Compound & Symmetry & Functional & Remark & Density of states within about 0.2 eV of the Fermi energy [states/eV per atom] \\
\hline
Ag$_4$OI$_2$ & #139 & GGA-PBEsol & doubtful & 0.047 \\